According to r2SCAN, rhombohedral B₂AsSb (space group R3m) has a θ_D^el of 563.4 K. At the PBEsol level, trigonal Ni₈AuAgSn₂ (space group P3m1) shows a density of electronic states g(E) within roughly 0.4 eV on either side of the Fermi level of 1.085 states/eV per atom. According to rVV10, orthorhombic SnSSe (space group Ima2) (Ima2 ordered phase, 57% dissimilar pairs) has an average volume per atom of 31 A^3/atom. At the PET-OMat-S (machine-learned potential) level, tetragonal AlW₇ (space group P4/mmm) shows an average volume per atom of 16 A^3/atom.